Computed values

AMSET without the carriers' screening of phonons (r²SCAN's bands fitted to HSE06's, with spin-orbit coupling) gives K2GeSe4 in P21/c, monoclinic a share of polar phonons in the pure crystal's scattering of holes at 600 K of 98 %, a ratio of the best axis's peak power factor with holes at 600 K by AMSET to the worst axis's at that doping of 2.8, a peak power factor with holes at 600 K by AMSET along the best axis of 0.9 μW/(cm K²), a conductivity with 10¹⁹ holes per cm³ at 600 K by AMSET of 0.00 S/cm and a mobility with 10¹⁹ holes per cm³ at 600 K by AMSET of 0.0 cm²/(V s).

AMSET without the carriers' screening of phonons (r²SCAN's bands fitted to HSE06's, with spin-orbit coupling) gives Ag2InGaS4 in I-4 a share of polar phonons in the pure crystal's scattering of holes at 600 K of 86 %, a ratio of the best axis's peak power factor with holes at 600 K by AMSET to the worst axis's at that doping of 1.1, a peak power factor with holes at 600 K by AMSET along the best axis of 9.2 μW/(cm K²), a conductivity with 10¹⁹ holes per cm³ at 600 K by AMSET of 9 S/cm and a mobility with 10¹⁹ holes per cm³ at 600 K by AMSET of 6 cm²/(V s).

AMSET without the carriers' screening of phonons (r²SCAN's bands fitted to HSE06's, with spin-orbit coupling) gives cubic antiperovskite Ca3SbN a share of polar phonons in the pure crystal's scattering of holes at 600 K of 99 %, a ratio of the best axis's peak power factor with holes at 600 K by AMSET to the worst axis's at that doping of 1.0, a peak power factor with holes at 600 K by AMSET along the best axis of 5.7 μW/(cm K²), a conductivity with 10¹⁹ holes per cm³ at 600 K by AMSET of 70 S/cm and a mobility with 10¹⁹ holes per cm³ at 600 K by AMSET of 44 cm²/(V s).

AMSET without the carriers' screening of phonons (r²SCAN's bands fitted to HSE06's, with spin-orbit coupling) gives SrSbO2Cl in Cmcm a share of polar phonons in the pure crystal's scattering of holes at 600 K of 99 %, a ratio of the best axis's peak power factor with holes at 600 K by AMSET to the worst axis's at that doping of 20.7, a peak power factor with holes at 600 K by AMSET along the best axis of 4.2 μW/(cm K²), a conductivity with 10¹⁹ holes per cm³ at 600 K by AMSET of 1 S/cm and a mobility with 10¹⁹ holes per cm³ at 600 K by AMSET of 1 cm²/(V s).

AMSET without the carriers' screening of phonons (r²SCAN's bands fitted to HSE06's, with spin-orbit coupling) gives CuAlSeS in I212121 a share of polar phonons in the pure crystal's scattering of holes at 600 K of 98 %, a ratio of the best axis's peak power factor with holes at 600 K by AMSET to the worst axis's at that doping of 1.5, a peak power factor with holes at 600 K by AMSET along the best axis of 23.8 μW/(cm K²), a conductivity with 10¹⁹ holes per cm³ at 600 K by AMSET of 11 S/cm and a mobility with 10¹⁹ holes per cm³ at 600 K by AMSET of 7 cm²/(V s).

AMSET without the carriers' screening of phonons (r²SCAN's bands fitted to HSE06's, with spin-orbit coupling) predicts that InP has a share of polar phonons in the pure crystal's scattering of holes at 600 K of 89 %, a ratio of the best axis's peak power factor with holes at 600 K by AMSET to the worst axis's at that doping of 1.0, a peak power factor with holes at 600 K by AMSET along the best axis of 40.8 μW/(cm K²), a conductivity with 10¹⁹ holes per cm³ at 600 K by AMSET of 60 S/cm and a mobility with 10¹⁹ holes per cm³ at 600 K by AMSET of 38 cm²/(V s).

AMSET without the carriers' screening of phonons (r²SCAN's bands fitted to HSE06's, with spin-orbit coupling) gives Cu2InGaTe4 in I-4 a share of polar phonons in the pure crystal's scattering of holes at 600 K of 89 %, a ratio of the best axis's peak power factor with holes at 600 K by AMSET to the worst axis's at that doping of 1.0, a peak power factor with holes at 600 K by AMSET along the best axis of 27.3 μW/(cm K²), a conductivity with 10¹⁹ holes per cm³ at 600 K by AMSET of 122 S/cm and a mobility with 10¹⁹ holes per cm³ at 600 K by AMSET of 76 cm²/(V s).

AMSET without the carriers' screening of phonons (r²SCAN's bands fitted to HSE06's, with spin-orbit coupling) predicts that Ca6Sn2NF in Fm-3m, cubic has a share of polar phonons in the pure crystal's scattering of holes at 600 K of 98 %, a ratio of the best axis's peak power factor with holes at 600 K by AMSET to the worst axis's at that doping of 1.0, a peak power factor with holes at 600 K by AMSET along the best axis of 15.7 μW/(cm K²), a conductivity with 10¹⁹ holes per cm³ at 600 K by AMSET of 170 S/cm and a mobility with 10¹⁹ holes per cm³ at 600 K by AMSET of 106 cm²/(V s).